Calculations on CuPSe (space group Pnma, no. 62) with MACE-MPA-0 (machine-learned potential) yield a minimum optical phonon frequency ω_min at the Γ point (imaginary modes negative) of 34.77 1/cm.
Calculations on Ag2Pd6Pt (space group C2/m, no. 12) with PET-MAD-S 1.6 (machine-learned potential) yield a minimum optical phonon frequency ω_min at the Γ point (imaginary modes negative) of 71.12 1/cm.
Calculations on a slab model of the (100) surface of Sc6CN2 (film thickness ~14 Å, plane indexed on the ordered lattice) with r2SCAN yield a computed band gap of 0.00 eV.
Calculations on a neutral Sb-on-Sc antisite (site 1 of 2) in a sheet of Sc2Bi2Sb2Te9 (30-atom cell) with r2SCAN (remark: doubtful) yield an EA of 4.22 eV.
With SG4, we obtain for La4CuZn (space group P4/mmm) an electronic DOS in a window of about ±0.4 eV centered on the Fermi energy of 1.295 states/eV per atom.
Calculations on a slab model of the (11-20) surface of AgBa2Si (~9 Å thick, indexed on the ordered crystal's axes, outermost Ag replaced by Au) with PBEsol yield an average nearest-neighbor distance of 2.862 Å, a vertical height h between the lowest and highest atoms of 6.900 Å and a nearest-neighbor distance between a substituted site and the rest of the film of 2.463 Å.
Calculations on HgCu2GeS2Se2(110) (space group Fmm2, no. 42) (thickness t = 11.2 Å) with r2SCAN yield a workfunction of 5.51 eV.
Calculations on a slab model of the (101) surface of WSi (thickness ≈ 11 Å, Ge substituted for the outermost Si) with PBEsol yield a workfunction of 4.61 eV.
Calculations on a 2D sheet of CoTeI with HISS yield a valence band maximum below the vacuum level of 5.57 eV.
With r2SCAN, we obtain for the (100) surface of Au2Cu2SnSb (space group I4mm) (6.2 Å film) (remark: doubtful) an electronic DOS in a window of about ±0.2 eV centered on the Fermi energy of 0.355 states/eV per atom.
With PBEsol, we obtain for HfMgAs2(11-20) (space group R3m, no. 160) (thickness t = 7.6 Å) an electronic DOS in a window of about ±0.2 eV centered on the Fermi energy of 0.199 states/eV per atom.
Calculations on the neutral point defect v(Pd) (14-fold site) in Pd4V3 (space group P6/mmm, no. 191) (28-atom supercell) with r2SCAN yield an avg. 1NN radial relaxation around the defect (+ outward, − inward) of -0.029 Å and a largest atomic shift in the host crystal of 0.201 Å.
With r2SCAN, we obtain for the neutral point defect Ir(Ru) in SnIrRuTi (space group I-4m2, no. 119) (32-atom supercell) an avg. 1NN radial relaxation around the defect (+ outward, − inward) of 0.005 Å and a largest atomic shift in the host crystal of 0.050 Å.
With HSE06, we obtain for the neutral point defect V(Te) (site 3 of 8) in RuMo2Te4 (space group P1, no. 1) (28-atom supercell) a computed largest energy gap near the Fermi level of 0.466 eV and a computed occupied-unoccupied gap of 0.466 eV.
With PBEsol, we obtain for SnPt2LaP(110) (space group P4/nmm, no. 129) (thickness t = 6.7 Å) (remark: doubtful) an electronic DOS in a window of about ±0.2 eV centered on the Fermi energy of 0.556 states/eV per atom.
Calculations on As substituting for S in a sheet of WSTe (1 in 12) with optPBE-vdW (remark: doubtful) yield a workfunction of 5.22 eV.
With vdW-DF3-opt1, we obtain for Br substituting for I (next to 1 Ca and 2 Sr) in SrCaI4 (space group P2/m) (1 in 16) a substitution energy of -0.49 eV.
Calculations on the neutral point defect V(Ca) in calcium nitride bromide (space group R-3m, no. 166) (28-atom supercell) with PBEsol+D3(BJ) yield a cell spin magnetic moment of 2 Bohr magnetons and a maximum spin magnetic moment on a single atom of 0.479 Bohr magnetons.
Calculations on a neutral N interstitial in Sc2Ag3 (space group I4/mmm) (25-atom cell) with r2SCAN+D3(BJ)-ATM+SOC yield an electronic DOS in a window of about ±0.4 eV centered on the Fermi energy of 0.591 states/eV per atom.
With mBEEF, we obtain for the point defect Te(As) in CuCaAs (space group P63/mmc, no. 194) (1/8 substitution) a computed occupied-unoccupied gap of 0.000 eV.
With LDA, we obtain for ZnCa (space group P63/mmc, no. 194) an electronic DOS in a window of about ±0.4 eV centered on the Fermi energy of 0.725 states/eV per atom.
Calculations on CoRu3Sc4 (space group Fmmm, no. 69) with r2SCAN yield a unit cell dimension a of 6.344 Å, a lattice constant b of 6.365 Å, a lattice parameter c of 12.71 Å, a crystal density of 7.012 g/cc, an average nearest-neighbor distance of 2.746 Å and an average distance from Co to its 8 nearest neighbors of 2.749 Å.
Calculations on the point defect Si(Rh) in Rh3Nb (space group Pm-3m, no. 221) (with 16.7% silicon) with r2SCAN yield an electronic DOS in a window of about ±0.4 eV centered on the Fermi energy of 0.799 states/eV per atom.
With HSE06, we obtain for Pt3Mg5(100) (space group I4/mcm, no. 140) (thickness t = 10.2 Å) a workfunction of 3.71 eV.
With r2SCAN, we obtain for a neutral Cu-on-Al antisite in YCu3Al2 (space group Cmcm) (24-atom cell) an electronic DOS in a window of about ±0.4 eV centered on the Fermi energy of 0.424 states/eV per atom.
With SevenNet-0 (machine-learned potential), we obtain for the neutral point defect H(i) in PbSrTeO6 (space group P312, no. 149) (27-atom host supercell, chemical potentials taken from the elemental phases) a formation energy E_f of -0.96 eV.
With PBEsol, we obtain for MnIn (space group P4/mmm) a magnetic moment of 1.38 μB/atom.
With PBEsol+SOC, we obtain for Ba3TiFe2O9 (space group P-3m1) (remark: doubtful: the moment doesn't fit the electron count, so bands are partly filled on this k-mesh) a maximum spin magnetic moment on a single atom of 3.025 Bohr magnetons and a largest absolute orbital contribution to an atom's magnetic moment of 0.019 Bohr magnetons.
With PET-OMat-S+D3(BJ) (machine-learned potential), we obtain for Na substituting for Li in ferroelectric LiTaO3 (space group R3c) (1 in 8) a substitution energy of 0.76 eV.
Calculations on the point defect Ge(Ta) in wolframite indium orthotantalate (1/4 substitution) with PBEsol yield a computed largest energy gap near the Fermi level of 3.126 eV and a computed occupied-unoccupied gap of 0.000 eV.
With HSE06, we obtain for the (110) surface of RuZn4 (space group I4/m) (4.4 Å film) a workfunction of 3.14 eV.
With LDA, we obtain for the point defect Nb(Ca) in fluorite calcium difluoride (with 12.5% niobium) (remark: doubtful: the cell's symmetry or starting geometry may have kept it from a lower structure) a computed occupied-unoccupied gap of 0.000 eV.